the gas-phase ligand exchange Rh(CH2CHCH2)(CO)2 + SiH2Cl2 → RhCl(CO)2 + SiH2ClCH2CHCH2 was studied in ωB97M-V//ωB97X-D3(BJ) (remark: not checked against measurements), where its heat of reaction ΔH at 298 K equals 114.1 kJ mol⁻¹, its ΔGr at 1 bar and 100 °C equals 102.1 kJ mol⁻¹, its ΔGr at 1 bar and 200 °C equals 99.4 kJ mol⁻¹, its ΔGr at 1 bar and 300 °C equals 96.8 kJ mol⁻¹ and its ΔGr at 1 bar and 400 °C equals 94.3 kJ mol⁻¹.
Within ωB97M-V//PBE0-D3(BJ), the gas-phase reaction AlCl2(OtBu) → AlCl2(OH) + Me2C=CH2 (remark: not checked against measurements) is found to have a heat of reaction at 298 K (ΔH, negative if exothermic) of 62.2 kJ mol⁻¹, a G(products) − G(reactants) at 298 K and 1 bar of 8 kJ mol⁻¹, a G(products) − G(reactants) at 500 K and 1 bar of -32 kJ mol⁻¹ and a G(products) − G(reactants) at 700 K and 1 bar of -72 kJ mol⁻¹.
Within PBE0-D3(BJ)//ωB97X-D3(BJ), the bimolecular gas-phase exchange Rh(CH2CHCH2)3 + AlCl3 → Rh(CH2CHCH2)2Cl + Al(CH2CHCH2)Cl2 (remark: not checked against measurements) is found to have a heat of reaction ΔH at 298 K of 88.4 kJ mol⁻¹.
Within ωB97M-V//PBE0-D3(BJ), the gas-phase reaction RuCp2 → Ru(cyclo[CCHCHCHCH])Cp + H (remark: not checked against measurements) is found to have a ΔH_rxn at 298 K of 489.8 kJ mol⁻¹.